According to PBE, Al<sub>2</sub>SrSi<sub>2</sub> (P-3m1) has a ρ × λ parallel to the c axis of 188.2 10⁻¹⁶ Ω m². According to PBEsol, Ni<sub>2</sub>KSe<sub>2</sub> (I4/mmm) has a ρ × λ parallel to the c axis of 29.55 10⁻¹⁶ Ω m². According to PBEsol, Co<sub>2</sub>SrGe<sub>2</sub> (I4/mmm) has a ρ × λ parallel to the c axis of 16.26 10⁻¹⁶ Ω m². At the PBE level, ThCr2Si2-type LaCo2Si2 (I4/mmm) shows a ρ × λ parallel to the c axis of 9.224 10⁻¹⁶ Ω m². At the PBEsol level, CaCo2Ge2 (I4/mmm) shows a ρ × λ parallel to the c axis of 13.27 10⁻¹⁶ Ω m². According to PBE, Ni<sub>2</sub>LaB<sub>2</sub>C (I4/mmm) has a ρ × λ parallel to the c axis of 18.89 10⁻¹⁶ Ω m². According to WC, hcp Tl has a ρ × λ parallel to the c axis of 8.676 10⁻¹⁶ Ω m². According to PBE, TiZr<sub>2</sub>C<sub>3</sub> (I4/mmm) has a ρ × λ parallel to the c axis of 34.97 10⁻¹⁶ Ω m². According to PBE, Al<sub>3</sub>NiRu (I4mm) has a ρ × λ parallel to the c axis of 38.84 10⁻¹⁶ Ω m². According to PBE, Al<sub>3</sub>Mo<sub>2</sub> (I4/mmm) (lattice parameters set to Ru<sub>2</sub>Al<sub>3</sub> values) has a ρ × λ parallel to the c axis of 14.08 10⁻¹⁶ Ω m². According to PBE, SnNiCu (I4/mmm) (lattice parameters set to CuAuSn values) has a ρ × λ parallel to the c axis of 9.535 10⁻¹⁶ Ω m². According to PBEsol, Cu<sub>2</sub>SrSb<sub>2</sub> (P-3m1) has a ρ × λ parallel to the c axis of 21.69 10⁻¹⁶ Ω m². At the PBE level, CuTi (P3m1) shows a ρ × λ parallel to the c axis of 11.57 10⁻¹⁶ Ω m². According to PBE+D3(BJ), WTaS<sub>2</sub>Se<sub>2</sub> (P3m1) has a ρ × λ parallel to the c axis of 220.3 10⁻¹⁶ Ω m². At the PBE level, Pd3In2 (R-3m) (on the lattice of Li3In2) shows a ρ × λ parallel to the c axis of 10.32 10⁻¹⁶ Ω m². According to PBEsol, Fe<sub>2</sub>SrP<sub>2</sub> (I4/mmm) (lattice parameters set to SrFe<sub>2</sub>As<sub>2</sub> values) has a ρ × λ parallel to the c axis of 20.53 10⁻¹⁶ Ω m².